## zincospiroffite (Zn2Te3O8)
DFT-HSE06 results
calculated lowest direct bandgap: 4.75 eV